According to r2SCAN+rVV10, WNi<sub>2</sub>Al [P4/mmm, No. 123] has an in-plane ρλ product of 5.702 10⁻¹⁶ Ω m² and a product of resistivity and electron mean free path along the c direction of 9.771 10⁻¹⁶ Ω m².

At the PBEsol level, AlRh [I4<sub>1</sub>/amd, No. 141] (at the lattice parameters of AlCu) shows an in-plane ρλ product of 9.019 10⁻¹⁶ Ω m².

At the PBEsol level, YHfCu<sub>4</sub> [P4/mmm, No. 123] shows an in-plane ρλ product of 12.35 10⁻¹⁶ Ω m², a product of resistivity and electron mean free path along the c direction of 55.14 10⁻¹⁶ Ω m² and a polycrystalline Poisson's ratio ν (Hill average) of 0.345.

At the r2SCAN level, ZrPd<sub>2</sub>Cu [I4/mmm, No. 139] (at the lattice parameters of ZrPd<sub>2</sub>Au) shows an in-plane ρλ product of 14.25 10⁻¹⁶ Ω m² and a product of resistivity and electron mean free path along the c direction of 15.22 10⁻¹⁶ Ω m².

At the PBEsol level, TiVN [P4/nmm] shows an in-plane ρλ product of 9.370 10⁻¹⁶ Ω m², a product of resistivity and electron mean free path along the c direction of 17.63 10⁻¹⁶ Ω m², a polycrystalline Poisson's ratio ν (Hill average) of 0.264, a speed of sound (longitudinal, polycrystalline) of 8.587 km s⁻¹, a transverse sound velocity v<sub>t</sub> of the polycrystalline aggregate of 4.865 km s⁻¹ and a θ<sub>D</sub> from elastic constants of 729.2 K.

At the PBEsol level, MoAuZn [P4mm, No. 99] shows an in-plane ρλ product of 8.194 10⁻¹⁶ Ω m², a product of resistivity and electron mean free path along the c direction of 13.16 10⁻¹⁶ Ω m², a polycrystalline Poisson's ratio ν (Hill average) of 0.352, a speed of sound (longitudinal, polycrystalline) of 4.462 km s⁻¹, a transverse sound velocity v<sub>t</sub> of the polycrystalline aggregate of 2.135 km s⁻¹ and a θ<sub>D</sub> from elastic constants of 288.6 K.

At the r2SCAN level, ordered Hf<sub>0.5</sub>Ti<sub>0.5</sub>Au [P4mm, No. 99] shows an in-plane ρλ product of 12.33 10⁻¹⁶ Ω m² and a product of resistivity and electron mean free path along the c direction of 23.74 10⁻¹⁶ Ω m².

According to PBEsol, Al<sub>3</sub>C [R-3m, No. 166] has an in-plane ρλ product of 10.39 10⁻¹⁶ Ω m² and a product of resistivity and electron mean free path along the c direction of 14.08 10⁻¹⁶ Ω m².